When an In atom (bonded to 5 O; 3.96 Å from the defect) at an O vacancy holding one H (charge +1; as H on metal; the missing O was bonded to 1 In and 2 Zn; nearest metals Zn at 1.5 Å, Zn at 1.6 Å, In at 2.5 Å, Ga at 2.9 Å and Zn at 3.4 Å) in reduced-density amorphous InGaZnO₄ (ρ = 5.53 g cm⁻³) is calculated with r2SCAN meta-GGA (remark: not checked against measurements; a learned potential made the glass; without the cell's charged background, about 0.2 eV higher per unit of positive charge; with the core hole its sign may differ), the In 1s binding energy shift in the initial-state approximation, relative to the In mean in the pristine film is 0.15 eV and the defect-induced initial-state shift in the In 1s binding energy of the same atom is -0.06 eV.